First-principles data

Task: estimate the HISS result for an O dangling bond (backed by two Hf) with Cl in place of the O near the interface of amorphous HfO2 on monolayer WSe2 (1.1 Å into the amorphous HfO2 from interface 1) (remark: one site in one model; shallow levels aren't counted).
Answer: stable charge state q for all Fermi levels in the gap of the WSe<sub>2</sub> monolayer 0.00 e